DFT results

AgPdAl2 (space group Fm-3m), (110) slab, 4.4 Å film / DFT-PBE / surface energy: 0.82 J/m²
ThOS (space group P4/nmm), (100) slab, 9.8 Å film / TPSS (remark: doubtful: it includes the strain energy of another functional's geometry) / surface energy: 1.14 J/m²
PdSi (space group P213), (001) slab, 9.8 Å film / DFT-PBEsol (remark: doubtful: it includes the strain energy of another functional's geometry) / surface energy: 0.86 J/m²
Zn5S3Se2 (space group R3m), (11-20) slab, 7.9 Å film / DFT-PBE / surface energy: 0.32 J/m²
La4N2Se3 (space group Pnnm), (100) slab, 7.2 Å film / r2SCAN+SOC (remark: doubtful: it includes the strain energy of another functional's geometry) / surface energy: 0.70 J/m²
Ca2N (space group R-3m), (11-20) slab, 5.3 Å film / DFT-PBEsol / surface energy: 0.95 J/m²
NiFe (space group P-6m2), (11-20) surface, 4.9 Å film / DFT-PBEsol / surface energy: 2.62 J/m²
Ca4CTeI2 (space group C2/m), (010) slab, 4.2 Å film / DFT-PBE / surface energy: 0.39 J/m²
NiIn4 (space group Ccce), (110) slab, 10.9 Å film / PET-OMat-S (machine-learned potential) / surface energy: 0.55 J/m²
C14 Laves phase NbFe2 (space group P63/mmc), (10-10) surface, 4.1 Å film / MEAM (force field) / surface energy: 2.22 J/m²
Ta2W2CN3 (space group Imm2), (100) slab, 4.4 Å film / PET-OMat-S (machine-learned potential) / surface energy: 2.63 J/m²
InAlPSb (space group R3m), (11-20) slab, 6.5 Å film / DFT (r2SCAN) / surface energy: 0.69 J/m²
WMoN (space group R3m), (11-20) slab, 5.7 Å film / MACE-MPA-0 (machine-learned potential) / surface energy: 2.22 J/m²
rutile VO2 (space group P42/mnm), (100) slab, 11.5 Å film / PET-OMat-S (machine-learned potential) / surface energy: 1.02 J/m²
LaTe2 (space group Pma2), (100) slab, 15.8 Å film / MS2 (remark: doubtful: it includes the strain energy of another functional's geometry) / surface energy: 0.67 J/m²
AlVO4 (space group I-4m2), (100) slab, 3.7 Å film / PBEsol+U (remark: doubtful: it includes the strain energy of another functional's geometry) / surface energy: 0.46 J/m²
Ni2CuSn (space group Ama2), (010) slab, 9.2 Å film / DFT-PBE (remark: doubtful: it includes the strain energy of another functional's geometry) / surface energy: 1.09 J/m²
wurtzite GaP, (11-20) slab, 7.8 Å film / MS2 (remark: doubtful: it includes the strain energy of another functional's geometry) / surface energy: 0.76 J/m²; vs observed: GaP (zinc-blende, F-43m): surface energy 1.9 J/m² ((110) face)
Cd6Te5Se (space group P31m), (10-10) slab, 20.8 Å film / DFT-PBEsol (remark: doubtful: it includes the strain energy of another functional's geometry) / surface energy: 0.24 J/m²
η-AuSn4 (space group Ccce), (001) slab, 13.3 Å film / rev-vdW-DF2 (remark: doubtful: it includes the strain energy of another functional's geometry) / surface energy: 0.65 J/m²
Hg (space group P63/mmc), (11-20) slab, 11.4 Å film / PET-OMat-S (machine-learned potential) / surface energy: 0.06 J/m²
TaNbSe8 (space group P422), (110) surface, 16.7 Å film / PET-OMat-S (machine-learned potential) / surface energy: 0.05 J/m²
WGe2 (space group I4/mmm), (110) slab, 7.0 Å film / RPBE (remark: doubtful: it includes the strain energy of another functional's geometry) / surface energy: 1.49 J/m²
beta-InGaO3, (100) slab, 6.5 Å film / DFT-PBE / surface energy: 0.37 J/m²
PtNiSn2 (space group Pnnm), (010) surface, 14.2 Å film / DFT-PBE / surface energy: 0.95 J/m²
ScMo2Ga4 (space group I4/mmm), (101) slab, 4.1 Å film / MACE-MPA-0 (machine-learned potential) / surface energy: 1.38 J/m²
Cd5S3Se2 (space group R3m), (11-20) slab, 4.3 Å film / PET-OMAD-S (machine-learned potential) / surface energy: 0.32 J/m²
face-centered cubic Cu, (001) slab, 16.3 Å film / DFT (LDA) (remark: doubtful: it includes the strain energy of another functional's geometry) / surface energy: 1.92 J/m²; vs observed: Cu (Fm-3m): mean surface energy 1.67 J/m² (solid-vapour, used for boundary data at 1065 C)
InAl2Sb3 (space group Imm2), (100) slab, 8.9 Å film / PET-OMat-S (machine-learned potential) / surface energy: 0.46 J/m²
InGaAlP3 (space group P3m1), (11-20) surface, 4.0 Å film / PET-OMat-S (machine-learned potential) / surface energy: 0.55 J/m²
MoRuN2 (space group P63/mmc), (11-20) slab, 4.3 Å film / optB88-vdW (remark: doubtful: it includes the strain energy of another functional's geometry) / surface energy: 2.25 J/m²
TaTi2C3 (space group Immm), (010) slab, 8.8 Å film / DFT-PBE / surface energy: 1.57 J/m²